Simulation summary

r²SCAN on HSE06 geometries run on low quartz (SiO2), antimony dopant on a silicon site, charge 0, spin 1/2, about C1 symmetry, nucleus: O with 1 Si at 1.61 Å and 1 Sb at 1.91 Å, 1.91 Å from the atom with the most spin (remark: in a test radical the isotropic part was over 25% off the all-electron value) finished: isotropic ¹⁷O hyperfine coupling a = -41.3 MHz, axial ¹⁷O hyperfine coupling b (A∥ = a + 2b) = -3.73 MHz